Simulation summary

crystal, system, theory, remark, vertical level above valence band (charge +1 to 0) [eV], vertical level below conduction band (charge +1 to 0) [eV], vertical level above valence band (charge 0 to +1) [eV], vertical level below conduction band (charge 0 to +1) [eV]
germanium-oxygen glass (33.3 at.% Ge and 66.7 at.% O), "point defect Cl_{i}, mean over sites", HSE06 hybrid DFT, this method missed its lab check; a learned potential made the glass; only 2 of 6 sites gave a value, 4.99, 0.23, -0.21, 5.43